* Li2AuSn [F-43m]: r²SCAN density 8.05 g/cm³, energy above competing phases -56 meV/atom, cohesive energy 3.01 eV/atom, states at Fermi level 0.24 per eV per atom
* In<sub>2</sub>LiSe<sub>3</sub>I [#8]: HSE computed least direct gap 2.20 eV
* CaLiSb [#62]: HSE computed band gap 1.1 eV
* BiRbTe<sub>2</sub> [#166]: r²SCAN net moment 0.0 μB/atom